Computed values

r2SCAN gives the Ca-La-Ni-Zn compound Ca2LaNi6Zn9 (P6/mmm) a modulus of the lanthanum nuclear quadrupole coupling e²Qq/h of 10.3 MHz, a highest zero-field quadrupole resonance frequency of the La nuclei of 2.21 MHz, an electric field gradient Vzz at Ni of 4.58 ×10²¹ V/m², a nickel electric field gradient (EFG) asymmetry parameter of 0.20, a modulus of the nickel nuclear quadrupole coupling e²Qq/h of 18.0 MHz and a highest zero-field quadrupole resonance frequency of the Ni nuclei of 9.03 MHz. r2SCAN gives HfTa5C4 (C2/m) a calculated band-gap energy (incl. SOC) of 0.00 eV. r2SCAN gives the V-Ni-Pt compound VNiPt (Pmmm) an unscreened free-electron (Drude) plasma energy of 4.76 eV, a smallest eigenvalue of the unscreened plasma frequency tensor of 2.48 eV, a position of the lowest plasmon resonance of 12.25 eV, a solar absorptance αs (opaque) of 36 %, a visible light transmission (VLT) through a 10 nm film of 9 % and a width of the hyperbolic frequency range of 0.00 eV. r²SCAN+rVV10 predicts that La4Rh2I (lanthanum rhodium iodide) (R-3m) has a closest La–Rh contact distance of 2.85 angstrom and a closest La–I contact distance of 3.53 angstrom. r²SCAN shifted to the HSE06 gap gives RbCdSbF6 (P3) an optical absorption edge at 1 μm⁻¹ (direct transitions only) of 5.54 eV, a calculated optical absorption onset relative to Eg of 0.18 eV, an optical absorption edge at 10 μm⁻¹ (direct transitions only) of 5.55 eV, an α_dir(589 nm) of 0.00 per μm and a η_max of an ideal 0.5 μm thick solar cell (direct transitions only) of 0.0 %. r²SCAN+U predicts that Ac4MgCr3O12 (actinium magnesium chromium oxide) (P-1) has a Cr 3d orbital occupancy per atom of 4.0, an occupied Cr 3d band centre relative to the VBM of -2.76 eV, an Ac 6d orbital occupancy per atom of 1.1, an occupied Ac 6d band centre relative to the VBM of -3.54 eV, an Ac 5f orbital occupancy per atom of 0.4 and an occupied Ac 5f band centre relative to the VBM of -3.11 eV. r2SCAN gives RaCu2O2 (radium copper oxide) (I4_1/amd) an electron effective mass of 0.38 mₑ. r2SCAN gives the Fe-Co compound Fe7Co (Pmmm) a reflectance dip wavelength of 390 nm and a R at the reflectance dip of 49 %. r2SCAN gives SrPd5Te2 (Immm) a closest Pd–Te contact distance of 2.57 angstrom and a closest Sr–Te contact distance of 3.39 angstrom. r2SCAN gives CsCuCdO2 (cesium copper cadmium oxide) (P2/c) an average volume per atom of 20 Å3/atom. r²SCAN+rVV10 gives Sn3Sb2Se6 (P-3) a Re(ε) at 633 nm of 15 and a dielectric loss factor ε″ at 633 nm wavelength of 14. r2SCAN gives Zr3Zn5 (Cmmm) a volume-normalized absorption cross section of a small nanosphere in water (400–700 nm) of 14 μm²/μm³ and a volume-normalized absorption cross section of a small nanosphere in water (700–1350 nm) of 5.0 μm²/μm³. r2SCAN predicts that the Y-Ni-Al compound Y2Ni2Al3 (C2/m) has an Y 4d orbital occupancy per atom of 2.1, an yttrium 4d band centre (filled states only, Fermi level at zero) of -2.08 eV, a Ni 3d orbital occupancy per atom of 8.9, a nickel 3d band centre (filled states only, Fermi level at zero) of -2.14 eV, an Al 3p orbital occupancy per atom of 2.4 and an aluminum 3p band centre (filled states only, Fermi level at zero) of -2.98 eV. r2SCAN gives Rb2CuHgF6 (I4/mmm) a closest Cu–F contact distance of 1.91 angstrom, a closest Hg–F contact distance of 2.12 angstrom and a closest Rb–F contact distance of 3.04 angstrom. r2SCAN gives Sr2Pd4AlGe3 (strontium palladium aluminum germanide) (P-4m2) a color coordinate L* of 86, a colour parameter a* of -3, a CIELAB b* of 14 and a C* (CIELAB color) of 14. r²SCAN+rVV10 gives C10H16F6N10O2Si (P-1) a hull distance of 103 meV per atom, a cohesive energy per atom of 4.74 eV/atom and a density of 1.87 g cm⁻³.